r2SCAN+U gives Cs2CoF6 (caesium hexafluorocobaltate(IV)) in Fm-3m an absolute value of eQV_zz/h at the cobalt nucleus of 147 MHz, a maximum cobalt nuclear quadrupole resonance (NQR) frequency of 31.6 MHz, a zz component of the F electric-field-gradient tensor in its principal axis system of 17.9 ×10²¹ V/m² and an EFG asymmetry (F) of 0.15. r2SCAN+U predicts that MnFe2Ti3P6O24 in P1 has an average Bader volume per Mn atom of 9.5 Å^3, an average Bader volume per Fe atom of 11.0 Å^3, an average Bader volume per Ti atom of 6.8 Å^3, an average Bader volume per P atom of 2.8 Å^3 and an average Bader volume per O atom of 15.3 Å^3. r2SCAN+rVV10 predicts that C15H18O3S2 in Cc has a NN C–H separation of 1.08 angstrom, a NN C–O separation of 1.21 angstrom, a nearest-neighbour spacing d(C–C) of 1.33 angstrom, a NN O–S separation of 1.45 angstrom and a NN C–S separation of 1.71 angstrom. r2SCAN predicts that TaRh2Ge in Cmcm has a number of electrons in occupied 4p states per Ge atom of 2.9 and an EF-referenced center of mass of the occupied Ge 4p partial DOS of -4.60 eV. r2SCAN predicts that fluorite-type niobium dihydride in Fm-3m has a density of electronic states at εF of 0.31 per eV per atom. r2SCAN shifted to the HSE06 gap predicts that Pr2I6O18 in P2_1/c has a refractive index at 589 nm for light polarized along b of 2.00, a refractive index n for 589 nm light polarised at 5° to the c axis of 2.05 and a principal refractive index at 589 nm (axis close to the bc-plane normal) of 2.11. r2SCAN gives In3LiCs2F12 in R-3m an effective hole mass parallel to the ab plane of 21 m_0 and a hole effective mass along the c axis of 17 m_0. r2SCAN predicts that Zr5Ge3Si in P6_3/mcm has a compression modulus of 131 GPa. r2SCAN predicts that In3NaS5 in Pbam has a calculated band-gap energy of 1.77 eV. r2SCAN gives Cu8P in I4/mmm a stiffness matrix element C11 of 241 GPa, a stiffness matrix element C12 of 93.5 GPa, a stiffness matrix element C13 of 139 GPa, a stiffness matrix element C33 of 201 GPa, a stiffness matrix element C44 of 73.3 GPa and a stiffness matrix element C66 of 22.9 GPa. r2SCAN gives Mg2Sc5 in I4/mmm a mean Bader charge on magnesium atoms of -0.38 e. r2SCAN gives MnP-type platinum monogermanide an interband ε2 averaged over 800–2500 nm of 26.